Ca2Pt3Al9 (C2/c) | r2SCAN | ρλ along the worst axis 78.7 ×10⁻¹⁶ Ω m²
Sc₂PTe (R-3m) | r2SCAN | density of states at the Fermi energy including spin-orbit interaction 0.45 per eV per atom
Eu₃SbO₆ (R-3) | r2SCAN | μ_0M_s 1.49 T | spin polarization ratio at the Fermi level 100 %
Zr5S2 (C2/c) | r2SCAN | absorption cross section per particle volume (C_abs/V) for a small sphere immersed in water, 400 to 700 nm 14 μm²/μm³ | absorption cross section per particle volume (C_abs/V) for a small sphere immersed in water, 700 to 1350 nm 4.4 μm²/μm³
ZrHf₂ScP₄ (P2/m) | r2SCAN | scandium 3d density of states at the Fermi energy per eV per scandium atom 0.42 | hafnium 5d density of states at the Fermi energy per eV per hafnium atom 0.59 | zirconium 4d density of states at the Fermi energy per eV per zirconium atom 0.76 | phosphorus 3p density of states at the Fermi energy per eV per phosphorus atom 0.11
RbCm₂F₈ (C2/m) | r2SCAN | ΔE_f with SOC -3.771 eV per atom | density of states at the Fermi energy including spin-orbit interaction 0.71 per eV per atom
Rh₆CaSb₃As (P-6m2) | r2SCAN | density of states at the Fermi energy including spin-orbit interaction 0.54 per eV per atom
BaPuB₂O₆ (R-3) | r2SCAN | effective hole mass parallel to the ab plane 5.8 m0